Calculated properties

Task: estimate the r²SCAN result for Al₆As₅P (space group No. 157) (remark: doubtful: it includes the strain energy of another functional's geometry).
Answer: alloy formation enthalpy from the P63mc parent compounds AlP and AlAs 2.006 meV per atom